At the r2SCAN level, YCo₃ in R3̄m, #166 shows an energy of formation of -0.09 eV per atom.